Computed values

Within revPBE, Sc2Fe2N3Cl3 [P-6m2] (remark: not the ground state) is found to have a calculated energy gap of 0.00 eV.
Within optB88-vdW, an atomically thin sheet of HfZrS2Se2 (+2% in-plane biaxial strain) is found to have a calculated energy gap of 0.97 eV.
Within r2SCANh, Hf2ZrS3Se3 [P3m1] (biaxial ε∥ = +0.75%, (0001) plane) is found to have a calculated energy gap of 1.11 eV.
BaCaTi2O6 [Amm2] (on the lattice of BaSrTi2O6) was studied in PW91, where its calculated energy gap equals 2.06 eV.
Within DFT (LDA), GaSc3N4 [Pmm2] (P = 2 GPa) is found to have a calculated energy gap of 0.97 eV.
Within DFT-PBEsol, In3AlN4 [Pm] (at the lattice parameters of In3GaN4) is found to have a calculated energy gap of 0.29 eV.
GaAl2P3 [P3m1] (-0.8% biaxial strain in the (0001) plane) was studied in PBE0@PBE, where its calculated energy gap equals 2.78 eV.
BaCd2Sb2 [P-3m1] was studied in MS2, where its calculated energy gap equals 0.00 eV.